Calculated properties

compound	case	functional	remark	result
5-atom Al cluster on CH3-terminated Si(111), with one CH3 per top-layer Si atom	lowest form found, unreacted with the surface	rev-vdW-DF2	the same calculation in r2SCAN+rVV10 missed its lab check	binding energy per atom against isolated adatoms (positive if bound) 1.56 eV; energy to detach one atom as an isolated adatom 2.42 eV; energy per atom relative to the bulk metal 1.55 eV; binding energy per atom against free atoms (positive if bound) 1.80 eV; energy to split into adsorbed clusters of 3 and 2 atoms 2.97 eV
6-atom Ru cluster on TiN(111), with a full layer of O in the places of the next N, and H on one O in three	lowest form found, unreacted with the surface	RPBE	the same calculation in r2SCAN+rVV10 missed its lab check; a larger cell may hold a lower, longer shape; rests on an intact structure that is metastable against reacting with the surface; an idealized termination	binding energy per atom against isolated adatoms (positive if bound) 2.50 eV; energy to detach one atom as an isolated adatom 3.53 eV; energy per atom relative to the bulk metal 2.45 eV; binding energy per atom against free atoms (positive if bound) 3.53 eV; energy to split into adsorbed clusters of 4 and 2 atoms 4.91 eV; energy to split into adsorbed clusters of 3 and 3 atoms 4.97 eV
monolayer MoS2 with an adsorbed Ir_3 cluster	lowest form found, unreacted with the surface	DFT-PBEsol	the same calculation in r2SCAN+rVV10 missed its lab check; rests on an intact structure that is metastable against reacting with the surface	binding energy per atom against isolated adatoms (positive if bound) 0.98 eV; energy to detach one atom as an isolated adatom 1.58 eV; energy per atom relative to the bulk metal 3.31 eV; binding energy per atom against free atoms (positive if bound) 5.06 eV